Formula & Symmetry & Case & Functional & Frequency of the lowest Γ-point optical mode (negative values denote imaginary frequencies) [cm^-1] \\
\hline
CdI2-type SnSe2 & - & - & DFT (LDA) & 131.4 \\
tetragonal Zn2SeTe & #115 & ε_[110] = -1%, uniaxial & PET-MAD-S 1.6+D3(BJ) (machine-learned potential) & 66.69 \\